When the (100) surface of BeHgS2 (Pmn21) (3.7 Å film) is calculated with DFT-PBEsol, the surface energy γ is 0.28 J/m^2. When the (010) Cd3S2Se surface (Fdd2) (6.3 Å film) is calculated with Stillinger-Weber (force field), the surface energy γ is 0.85 J/m^2. We ran SevenNet-0 (machine-learned potential) on the (10-10) beta-Nb2C surface (10.9 Å film) and found that its surface energy γ is 2.39 J/m^2. When the (100) Ge5Si3C2 surface (Imm2) (5.4 Å film) is calculated with DFT-HSE06 (remark: doubtful: it includes the strain energy of another functional's geometry), the surface energy γ is 1.21 J/m^2.